DFT results

Formula & Symmetry & Functional & ΔH_f [eV per atom] \\
\hline
monoclinic Pt₅Ge₂ & C2/c & DFT-r2SCAN & -0.4 \\